DFT results

Q: What does r2SCAN with half a core hole give for an O atom (neighbours Ga at 1.89 Å (which has 3 O), Zn at 1.98 Å (4 O), Zn at 2.07 Å (4 O), In at 2.27 Å (6 O); 2.43 Å from the defect) at an O vacancy (charge 0; the missing O was bonded to 2 Ga and 1 Zn; nearest metals Ga at 1.4 Å, Ga at 1.4 Å, Zn at 2.1 Å, In at 3.1 Å and Zn at 3.2 Å) in amorphous InGaZnO_x (In/Ga/Zn molar ratio 1/1/2) (remark: such values missed their lab check; a learned potential made the glass)?
A: The chemical shift of the O K absorption edge onset vs. the same atom with the defect absent is 0.40 eV and the shift in the center of gravity of the O K-edge absorption relative to the same atom without the defect is -0.40 eV.

Q: What does LAK with a full core hole on r2SCAN geometries give for an O atom (neighbours Ga at 1.91 Å (which has 4 O), In at 2.21 Å (4 O), In at 2.33 Å (6 O), In at 2.42 Å (6 O); 1.95 Å from the defect) at an O vacancy (charge +2; the missing O was bonded to 3 In and 1 Zn; nearest metals In at 2.2 Å, Zn at 2.3 Å, In at 2.4 Å, In at 2.6 Å and Ga at 3.1 Å) in InGaZnO4 (amorphous) (remark: such values missed their lab check; a learned potential made the glass)?
A: The chemical shift of the O K absorption edge onset vs. the same atom with the defect absent is -0.03 eV and the shift in the center of gravity of the O K-edge absorption relative to the same atom without the defect is -0.38 eV.

Task: estimate the r2SCAN with a full core hole result for an O atom (neighbours Ga at 1.91 Å (which has 3 O), Zn at 1.96 Å (4 O), Zn at 2.02 Å (4 O), Zn at 2.05 Å (4 O); 2.48 Å from the defect) at an O vacancy (charge 0; the missing O was bonded to 1 In, 1 Ga and 2 Zn; nearest metals Ga at 1.5 Å, In at 2.0 Å, Zn at 2.1 Å, Zn at 2.8 Å and Zn at 2.9 Å) in amorphous In-Ga-Zn oxide (In:Ga:Zn = 5:1:6) (remark: such values missed their lab check; a learned potential made the glass).
Answer: chemical shift of the O K absorption edge onset vs. the same atom with the defect absent 0.20 eV and shift in the center of gravity of the O K-edge absorption relative to the same atom without the defect 0.27 eV

Q: What does LAK with a full core hole on r2SCAN geometries give for an O atom (of a hydroxyl; neighbours In at 2.12 Å (which has 6 O), In at 2.12 Å (5 O), In at 2.38 Å (6 O); H at 0.978 Å; 0.98 Å from the defect) at interstitial H (charge +1; as a hydroxyl; nearest metals In at 2.3 Å, In at 2.6 Å, Zn at 2.6 Å, In at 2.6 Å and In at 2.8 Å) in amorphous In-Ga-Zn oxide (In:Ga:Zn = 4:1:1) (remark: such values missed their lab check; a learned potential made the glass)?
A: The chemical shift of the O K absorption edge onset vs. the same atom with the defect absent is 2.43 eV and the shift in the center of gravity of the O K-edge absorption relative to the same atom without the defect is 1.13 eV.

Q: What does r2SCAN with half a core hole give for an O atom (neighbours Ga at 1.92 Å (which has 4 O), Zn at 1.99 Å (4 O), Ga at 2.06 Å (3 O), In at 2.39 Å (6 O); 3.6 Å from the defect) at an O vacancy (charge 0; the missing O was bonded to 3 Ga; nearest metals Ga at 1.6 Å, Ga at 1.8 Å, Ga at 2.4 Å, Zn at 2.7 Å and Ga at 3.5 Å) in amorphous InGaZnO_x (In/Ga/Zn molar ratio 1/2/1) (remark: such values missed their lab check; a learned potential made the glass)?
A: The chemical shift of the O K absorption edge onset vs. the same atom with the defect absent is 0.16 eV and the shift in the center of gravity of the O K-edge absorption relative to the same atom without the defect is -0.29 eV.

Q: What does r2SCAN with half a core hole give for an O atom (neighbours Ga at 1.82 Å (which has 4 O), In at 2.18 Å (6 O), In at 2.21 Å (6 O); 2.76 Å from the defect) at an O vacancy (charge 0; the missing O was bonded to 2 In and 1 Zn; nearest metals In at 1.4 Å, In at 2.1 Å, Zn at 2.2 Å, In at 3.2 Å and Zn at 3.3 Å) in amorphous InGaZnO_x (In/Ga/Zn molar ratio 5/1/3) (remark: such values missed their lab check; a learned potential made the glass)?
A: The chemical shift of the O K absorption edge onset vs. the same atom with the defect absent is -0.01 eV and the shift in the center of gravity of the O K-edge absorption relative to the same atom without the defect is -0.17 eV.

Task: estimate the r2SCAN with half a core hole result for an O atom (of a hydroxyl; neighbours Zn at 2.01 Å (which has 4 O), In at 2.22 Å (6 O), In at 2.37 Å (7 O); H at 0.967 Å; 0.97 Å from the defect) at interstitial H (charge +1; as a hydroxyl; nearest metals Zn at 2.3 Å, In at 2.6 Å, In at 2.7 Å, In at 2.9 Å and In at 2.9 Å) in amorphous InGaZnO_x (In/Ga/Zn molar ratio 2/1/1) (remark: such values missed their lab check; a learned potential made the glass).
Answer: chemical shift of the O K absorption edge onset vs. the same atom with the defect absent 2.43 eV and shift in the center of gravity of the O K-edge absorption relative to the same atom without the defect 1.50 eV

Q: What does LAK with a full core hole on r2SCAN geometries give for an O atom (neighbours Ga at 1.86 Å (which has 4 O), Ga at 1.86 Å (4 O), Zn at 2.06 Å (4 O); 2.3 Å from the defect) at an O vacancy (charge +2; the missing O was bonded to 1 In, 1 Ga and 1 Zn; nearest metals Ga at 2.3 Å, Zn at 2.4 Å, In at 2.5 Å, Ga at 2.7 Å and Zn at 3.2 Å) in amorphous InGaZnO_x (In/Ga/Zn molar ratio 1/3/6) (remark: such values missed their lab check; a learned potential made the glass)?
A: The chemical shift of the O K absorption edge onset vs. the same atom with the defect absent is 0.28 eV and the shift in the center of gravity of the O K-edge absorption relative to the same atom without the defect is 0.15 eV.

Task: estimate the r2SCAN with half a core hole result for an O atom (of a hydroxyl; neighbours Zn at 1.97 Å (which has 4 O), Zn at 2.06 Å (4 O), Zn at 2.46 Å (5 O); H at 1.024 Å; 1.02 Å from the defect) at interstitial H (charge +1; as a hydroxyl; nearest metals Zn at 2.2 Å, Zn at 2.3 Å, In at 2.4 Å, Zn at 2.8 Å and In at 2.9 Å) in indium zinc oxide (amorphous, 1 In per 1 Zn) (remark: such values missed their lab check; a learned potential made the glass).
Answer: chemical shift of the O K absorption edge onset vs. the same atom with the defect absent 1.37 eV and shift in the center of gravity of the O K-edge absorption relative to the same atom without the defect 1.42 eV

Task: estimate the LAK with a full core hole on r2SCAN geometries result for an O atom (neighbours Zn at 1.95 Å (which has 5 O), In at 2.04 Å (5 O), In at 2.12 Å (6 O); 2.78 Å from the defect) at an O vacancy (charge 0; the missing O was bonded to 4 In; nearest metals In at 2.2 Å, In at 2.2 Å, In at 2.4 Å, In at 2.4 Å and In at 3.1 Å) in amorphous In-Ga-Zn oxide (In:Ga:Zn = 4:2:3) (remark: such values missed their lab check; a learned potential made the glass).
Answer: chemical shift of the O K absorption edge onset vs. the same atom with the defect absent -1.00 eV and shift in the center of gravity of the O K-edge absorption relative to the same atom without the defect 0.11 eV

Task: estimate the r2SCAN with half a core hole result for an O atom (of a hydroxyl; neighbours Zn at 2.00 Å (which has 4 O), Zn at 2.06 Å (4 O), In at 2.26 Å (5 O); H at 1.000 Å; 1.0 Å from the defect) at interstitial H (charge +1; as a hydroxyl; nearest metals Zn at 2.5 Å, In at 2.5 Å, Ga at 2.5 Å, Zn at 2.6 Å and In at 2.7 Å) in amorphous InGaZnO_x (In/Ga/Zn molar ratio 1/3/2) (remark: such values missed their lab check; a learned potential made the glass).
Answer: chemical shift of the O K absorption edge onset vs. the same atom with the defect absent 2.17 eV and shift in the center of gravity of the O K-edge absorption relative to the same atom without the defect 1.68 eV

Q: What does r2SCAN with half a core hole give for the O atom (of those within 4 Å) whose 1s level changes most at an O vacancy (charge 0) in indium zinc oxide (amorphous, 1 In per 3 Zn) (remark: such values missed their lab check; a learned potential made the glass; most sites may ionize in a larger cell; some sites aren't minima in HSE06; some sites include a lasting rearrangement of the glass)?
A: The E_onset(defect) − E_onset(defect-free) for the O K edge of the same atom, averaged over the 3 sites bound to 3 In and 1 Zn is -0.56 eV, the E_onset(defect) − E_onset(defect-free) for the O K edge of the same atom, averaged over the 8 sites bound to 1 In and 3 Zn is -0.39 eV, the shift of the onset of the O K-edge absorption (relative to the same atom without the defect, mean over the 3 sites where it's bonded to 4 Zn) is -0.22 eV, the shift in the centre of gravity of the O K-edge absorption with respect to the same atom in the absence of the defect, mean across 16 sites is -0.10 eV, the shift in the center of gravity of the O K-edge absorption spectrum relative to the same atom in the defect-free structure, lowest value among 16 sites is -0.37 eV and the shift in the center of gravity of the O K-edge absorption spectrum relative to the same atom in the defect-free structure, highest value among 16 sites is 0.13 eV.

Q: What does r2SCAN with half a core hole give for an O atom (neighbours Ga at 1.89 Å (which has 5 O), Ga at 2.05 Å (5 O), Ga at 2.07 Å (4 O), Ga at 2.16 Å (5 O); 3.45 Å from the defect) at an O vacancy (charge +2; the missing O was bonded to 3 Ga; nearest metals Ga at 2.4 Å, Ga at 2.5 Å, Ga at 2.6 Å, Ga at 3.5 Å and Ga at 3.5 Å) in amorphous Ga2O3 (remark: such values missed their lab check; a learned potential made the glass; includes a lasting rearrangement of the glass)?
A: The chemical shift of the O K absorption edge onset vs. the same atom with the defect absent is -0.18 eV and the shift in the center of gravity of the O K-edge absorption relative to the same atom without the defect is -0.16 eV.

Q: What does LAK with a full core hole on r2SCAN geometries give for an O atom (neighbours Ga at 1.84 Å (which has 3 O), Zn at 1.96 Å (4 O), In at 2.07 Å (6 O); 3.0 Å from the defect) at an O vacancy (charge 0; the missing O was bonded to 1 Ga and 2 Zn; nearest metals Zn at 1.5 Å, Ga at 1.6 Å, Zn at 1.8 Å, Zn at 3.4 Å and In at 3.6 Å) in amorphous InGaZnO_x (In/Ga/Zn molar ratio 1/1/4) (remark: such values missed their lab check; a learned potential made the glass)?
A: The chemical shift of the O K absorption edge onset vs. the same atom with the defect absent is -0.61 eV and the shift in the center of gravity of the O K-edge absorption relative to the same atom without the defect is 0.21 eV.

Q: What does r2SCAN with half a core hole give for an O atom (neighbours Ga at 1.84 Å (which has 4 O), Ga at 1.88 Å (5 O), In at 2.24 Å (5 O); 3.86 Å from the defect) at an O vacancy (charge +2; the missing O was bonded to 2 In and 1 Ga; nearest metals In at 2.1 Å, In at 2.7 Å, Ga at 3.0 Å, Ga at 3.1 Å and Ga at 3.2 Å) in amorphous In-Ga oxide (In:Ga = 1:1) (remark: such values missed their lab check; a learned potential made the glass; includes a lasting rearrangement of the glass)?
A: The chemical shift of the O K absorption edge onset vs. the same atom with the defect absent is 0.18 eV and the shift in the center of gravity of the O K-edge absorption relative to the same atom without the defect is 0.42 eV.

Task: estimate the LAK with a full core hole on r2SCAN geometries result for an O atom (neighbours Zn at 1.92 Å (which has 4 O), Zn at 1.94 Å (4 O), In at 2.01 Å (4 O); 3.12 Å from the defect) at an O vacancy (charge +2; the missing O was bonded to 3 In; nearest metals In at 2.5 Å, In at 2.5 Å, In at 2.5 Å, In at 3.3 Å and Zn at 3.4 Å) in amorphous InGaZnO_x (In/Ga/Zn molar ratio 2/1/2) (remark: such values missed their lab check; a learned potential made the glass; includes a lasting rearrangement of the glass).
Answer: chemical shift of the O K absorption edge onset vs. the same atom with the defect absent -1.38 eV and shift in the center of gravity of the O K-edge absorption relative to the same atom without the defect -0.02 eV

Q: What does LAK with a full core hole on r2SCAN geometries give for an O atom (neighbours In at 2.11 Å (which has 4 O), In at 2.19 Å (6 O), In at 2.27 Å (6 O), In at 2.45 Å (5 O); 2.59 Å from the defect) at an O vacancy (charge +2; the missing O was bonded to 3 In; nearest metals In at 2.3 Å, In at 2.5 Å, In at 2.6 Å, In at 2.6 Å and Ga at 3.5 Å) in indium gallium oxide (amorphous, 3 In per 1 Ga) (remark: such values missed their lab check; a learned potential made the glass)?
A: The chemical shift of the O K absorption edge onset vs. the same atom with the defect absent is -0.78 eV and the shift in the center of gravity of the O K-edge absorption relative to the same atom without the defect is -0.36 eV.

Task: estimate the LAK with a full core hole on r2SCAN geometries result for an O atom (neighbours Zn at 1.94 Å (which has 4 O), In at 2.01 Å (5 O), In at 2.10 Å (6 O), Zn at 2.19 Å (4 O); 2.2 Å from the defect) at an O vacancy (charge +2; the missing O was bonded to 2 In, 1 Ga and 1 Zn; nearest metals Zn at 2.1 Å, In at 2.4 Å, Ga at 2.5 Å, In at 2.7 Å and Zn at 3.3 Å) in amorphous In-Ga-Zn oxide (In:Ga:Zn = 3:1:1) (remark: such values missed their lab check; a learned potential made the glass; includes a lasting rearrangement of the glass).
Answer: chemical shift of the O K absorption edge onset vs. the same atom with the defect absent 0.14 eV and shift in the center of gravity of the O K-edge absorption relative to the same atom without the defect -0.08 eV

Task: estimate the r2SCAN with half a core hole result for an O atom (neighbours In at 2.13 Å (which has 5 O), In at 2.15 Å (6 O), In at 2.51 Å (6 O), In at 2.54 Å (6 O); 1.97 Å from the defect) at an O vacancy (charge +2; the missing O was bonded to 4 In; nearest metals In at 2.0 Å, In at 2.4 Å, In at 2.5 Å, In at 2.7 Å and In at 3.2 Å) in In2O3 (amorphous) (remark: such values missed their lab check; a learned potential made the glass; includes a lasting rearrangement of the glass).
Answer: chemical shift of the O K absorption edge onset vs. the same atom with the defect absent -0.05 eV and shift in the center of gravity of the O K-edge absorption relative to the same atom without the defect -0.71 eV